Task: estimate the r2SCAN result for CrPdAl2 (space group P4/mmm) (remark: metallic, and in good metals electrons carry most of the heat).
Answer: ratio of bulk to shear moduli (K/G) 3.23, longitudinal sound velocity vL 5.49 km/s, shear wave velocity 2.57 km/s, average sound velocity 2.89 km/s, θD 354 K and amorphous limit of the lattice thermal conductivity 1.0 W/(m·K)

Task: estimate the r2SCAN result for Ba1 Nb2 O6 Sr1 (space group P4/mmm) (remark: metallic, and in good metals electrons carry most of the heat).
Answer: ratio of bulk to shear moduli (K/G) 1.98, longitudinal sound velocity vL 7.08 km/s, shear wave velocity 3.89 km/s, average sound velocity 4.33 km/s, θD 542 K and amorphous limit of the lattice thermal conductivity 1.5 W/(m·K)

Q: What does r2SCAN give for Au4 Mn1 Zn3 (space group P4/mmm) (remark: metallic, and in good metals electrons carry most of the heat)?
A: The ratio of bulk to shear moduli (K/G) is 5.26, the longitudinal sound velocity vL is 3.48 km/s, the shear wave velocity is 1.35 km/s, the average sound velocity is 1.54 km/s, the θD is 182 K and the amorphous limit of the lattice thermal conductivity is 0.55 W/(m·K).

Q: What does r2SCAN+rVV10 give for C12H14CuN4O5 (space group C2)?
A: The ratio of bulk to shear moduli (K/G) is 3.33, the longitudinal sound velocity vL is 4.84 km/s, the shear wave velocity is 2.24 km/s, the average sound velocity is 2.53 km/s, the θD is 360 K and the amorphous limit of the lattice thermal conductivity is 1.2 W/(m·K).

Q: What does r2SCAN give for La1 O4 Rh1 Sr1 (space group I4mm)?
A: The ratio of bulk to shear moduli (K/G) is 2.29, the longitudinal sound velocity vL is 6.08 km/s, the shear wave velocity is 3.19 km/s, the average sound velocity is 3.57 km/s, the θD is 442 K and the amorphous limit of the lattice thermal conductivity is 1.2 W/(m·K).

Q: What does r2SCAN+rVV10 give for Al1 As1 Ga1 Sb1 (space group R3m)?
A: The ratio of bulk to shear moduli (K/G) is 1.69, the longitudinal sound velocity vL is 4.87 km/s, the shear wave velocity is 2.80 km/s, the average sound velocity is 3.11 km/s, the θD is 313 K and the amorphous limit of the lattice thermal conductivity is 0.67 W/(m·K).

Q: What does r2SCAN give for Co1 Ga1 Sc2 (space group P4/mmm) (remark: metallic, and in good metals electrons carry most of the heat)?
A: The ratio of bulk to shear moduli (K/G) is 1.49, the longitudinal sound velocity vL is 5.78 km/s, the shear wave velocity is 3.44 km/s, the average sound velocity is 3.81 km/s, the θD is 439 K and the amorphous limit of the lattice thermal conductivity is 1.1 W/(m·K).

Task: estimate the r2SCAN+rVV10 result for Cs(C2HO4)(C2H2O4)·2H2O (space group P-1).
Answer: ratio of bulk to shear moduli (K/G) 2.37, longitudinal sound velocity vL 3.76 km/s, shear wave velocity 1.96 km/s, average sound velocity 2.19 km/s, θD 299 K and amorphous limit of the lattice thermal conductivity 0.90 W/(m·K)

Task: estimate the r2SCAN result for Al1 La5 (space group C2/m) (remark: metallic, and in good metals electrons carry most of the heat).
Answer: ratio of bulk to shear moduli (K/G) 1.51, longitudinal sound velocity vL 2.89 km/s, shear wave velocity 1.71 km/s, average sound velocity 1.90 km/s, θD 172 K and amorphous limit of the lattice thermal conductivity 0.33 W/(m·K)

Q: What does r2SCAN give for Li6Sr3Nb2O11 (space group Pmma)?
A: The ratio of bulk to shear moduli (K/G) is 1.75, the longitudinal sound velocity vL is 6.42 km/s, the shear wave velocity is 3.65 km/s, the average sound velocity is 4.06 km/s, the θD is 534 K and the amorphous limit of the lattice thermal conductivity is 1.5 W/(m·K).

Task: estimate the r2SCAN+rVV10 result for cesium tetraphenylborate (C24H20BCs) (space group I-42m).
Answer: ratio of bulk to shear moduli (K/G) 2.19, longitudinal sound velocity vL 3.11 km/s, shear wave velocity 1.66 km/s, average sound velocity 1.85 km/s, θD 248 K and amorphous limit of the lattice thermal conductivity 0.72 W/(m·K)

Q: What does r2SCAN+rVV10 give for Ni2 S3 Se1 (space group P-3m1) (remark: metallic, and in good metals electrons carry most of the heat)?
A: The ratio of bulk to shear moduli (K/G) is 1.93, the longitudinal sound velocity vL is 4.53 km/s, the shear wave velocity is 2.51 km/s, the average sound velocity is 2.79 km/s, the θD is 329 K and the amorphous limit of the lattice thermal conductivity is 0.83 W/(m·K).